First-principles data

With r2SCAN+rVV10, we obtain for La₂ZnS₄ (lanthanum zinc sulfide) (No. 62) a first-neighbor distance r(Zn–S) of 2.29 Å and a first-neighbor distance r(La–S) of 2.85 Å.
Calculations on intermetallic BaAgZn (No. 187) with DFT (r2SCAN) yield a first-neighbor distance r(Ag–Zn) of 2.71 Å and a first-neighbor distance r(Ba–Ag) of 3.54 Å.
Calculations on VCrB (vanadium chromium boride) (No. 63) with DFT (r2SCAN) yield a B–B nearest-neighbor distance of 1.77 Å, a first-neighbor distance r(V–B) of 2.22 Å and a first-neighbor distance r(Cr–B) of 2.29 Å.
With r2SCAN+rVV10, we obtain for RaSn₂Cl₆ (radium tin chloride) (No. 12) a first-neighbor distance r(Sn–Cl) of 2.52 Å and a first-neighbor distance r(Ra–Cl) of 3.24 Å.
Calculations on K₂Be₂Si₆O₁₅ (No. 36) with DFT (r2SCAN) yield a first-neighbor distance r(Be–O) of 1.57 Å, a first-neighbor distance r(Si–O) of 1.58 Å and a first-neighbor distance r(K–O) of 2.67 Å.
Calculations on intermetallic Pd₈Cu₂Ga (No. 12) with DFT (r2SCAN) yield a first-neighbor distance r(Pd–Cu) of 2.62 Å and a first-neighbor distance r(Pd–Ga) of 2.65 Å.
Calculations on Zr6MnAu (I4/mmm) with DFT (r2SCAN) yield a first-neighbor distance r(Zr–Au) of 2.93 Å, a first-neighbor distance r(Zr–Mn) of 2.93 Å and a Zr–Zr nearest-neighbor distance of 3.11 Å.
Calculations on Ac₃CoMn₂O₉ (actinium cobalt manganese oxide) (No. 164) with r2SCAN+U yield a first-neighbor distance r(Mn–O) of 1.94 Å, a first-neighbor distance r(Co–O) of 2.02 Å and a first-neighbor distance r(Ac–O) of 2.77 Å.
With r2SCAN+rVV10, we obtain for Ni5CoSe12 (C2/m) a first-neighbor distance r(Co–Se) of 2.36 Å and a first-neighbor distance r(Ni–Se) of 2.37 Å.
With DFT (r2SCAN), we obtain for Ba₂InGa₃Ge₄ (barium indium gallium germanide) (No. 115) a first-neighbor distance r(Ga–Ge) of 2.59 Å, a first-neighbor distance r(In–Ge) of 2.78 Å and a first-neighbor distance r(Ba–Ge) of 3.44 Å.
Calculations on CsRbY₂Se₄ (cesium rubidium yttrium selenide) (No. 187) with r2SCAN+rVV10 yield a first-neighbor distance r(Y–Se) of 2.88 Å, a first-neighbor distance r(Rb–Se) of 3.40 Å and a first-neighbor distance r(Cs–Se) of 3.55 Å.
With DFT (r2SCAN), we obtain for K₃Ta₃Si₂O₁₃ (No. 189) a first-neighbor distance r(Si–O) of 1.61 Å, a first-neighbor distance r(Ta–O) of 1.95 Å and a first-neighbor distance r(K–O) of 2.68 Å.
Calculations on Ti₂Se₃ (titanium selenide) (No. 11) with DFT (r2SCAN) yield a first-neighbor distance r(Ti–Se) of 2.50 Å.
Calculations on intermetallic Ca₃AuZn₂ (No. 123) with DFT (r2SCAN) yield a first-neighbor distance r(Ca–Au) of 3.12 Å and a first-neighbor distance r(Ca–Zn) of 3.14 Å.
With DFT (r2SCAN), we obtain for Zr₄WC₅ (zirconium tungsten carbide) (No. 166) a first-neighbor distance r(W–C) of 2.23 Å and a first-neighbor distance r(Zr–C) of 2.33 Å.
Calculations on InUS4 (P2/m) with r2SCAN+rVV10 yield a first-neighbor distance r(U–S) of 2.61 Å and a first-neighbor distance r(In–S) of 2.64 Å.
Calculations on BaPd₂O₄ (barium palladium oxide) (No. 88) with DFT (r2SCAN) yield a first-neighbor distance r(Pd–O) of 1.96 Å and a first-neighbor distance r(Ba–O) of 2.71 Å.
With DFT (r2SCAN), we obtain for La₅Ge₃F (No. 140) a first-neighbor distance r(La–F) of 2.50 Å, a Ge–Ge nearest-neighbor distance of 2.93 Å and a first-neighbor distance r(La–Ge) of 3.12 Å.
Calculations on Y₂CoZnC (yttrium cobalt zinc carbide) (No. 123) with DFT (r2SCAN) yield a first-neighbor distance r(Co–C) of 1.82 Å, a first-neighbor distance r(Y–C) of 2.49 Å and a first-neighbor distance r(Y–Zn) of 3.08 Å.
Calculations on BaCaCo₂Fe₂O₇ (No. 1) with r2SCAN+U yield a first-neighbor distance r(Fe–O) of 1.83 Å, a first-neighbor distance r(Co–O) of 1.92 Å, a first-neighbor distance r(Ca–O) of 2.26 Å and a first-neighbor distance r(Ba–O) of 2.74 Å.
Calculations on HfTa(PO₄)₃ (No. 161) with DFT (r2SCAN) yield a first-neighbor distance r(P–O) of 1.51 Å, a first-neighbor distance r(Ta–O) of 1.95 Å and a first-neighbor distance r(Hf–O) of 2.04 Å.
Calculations on intermetallic Fe₃Rh₂ (No. 139) with DFT (r2SCAN) yield a Fe–Fe nearest-neighbor distance of 2.51 Å and a first-neighbor distance r(Fe–Rh) of 2.58 Å.
With r2SCAN+U, we obtain for V₄O₇F₅ (No. 1) a first-neighbor distance r(V–O) of 1.60 Å and a first-neighbor distance r(V–F) of 1.83 Å.
Calculations on Na₂MgMn₂O₆ (sodium magnesium manganese oxide) (No. 12) with r2SCAN+U yield a first-neighbor distance r(Mn–O) of 1.91 Å, a first-neighbor distance r(Mg–O) of 2.02 Å and a first-neighbor distance r(Na–O) of 2.33 Å.